Simulation summary

Calculations on CdSnSiO5 in C2/c (-0.8% uniaxial strain along [001]) with r2SCAN meta-GGA (remark: without LO-TO splitting) yield a highest zone-center phonon frequency of 959 cm-1.
With r2SCAN meta-GGA, we obtain for HfZrW4 in F-43m a lattice constant a of 7.608 Å, a density of 15.16 g/cm³ and a mean distance to the nearest neighbour of 2.844 Å.